Computed values

CdPuO8Te2 (C2/m, #12) / r²SCAN+rVV10 / calculated band-gap energy: 1.5 eV
Ir9CrW2 (P4/mmm, #123) / r²SCAN / calculated band-gap energy: 0.0 eV
Ca3Fe2Ge7 (Cmmm) / r²SCAN / calculated band-gap energy: 0.0 eV
C2H9N5O7 (P-1, #2) / HSE / calculated band-gap energy: 3.0 eV
CrNpMoO6 (P-31c) / r²SCAN+U / calculated band-gap energy: 1.3 eV
K2Se2O7 (C2/c, #15) / HSE / calculated band-gap energy: 5.3 eV
WCoMg2O6 (R3, #146) / HSE / calculated band-gap energy: 3.5 eV
Na2KP3O9 (P-1, #2) / HSE / calculated band-gap energy: 7.2 eV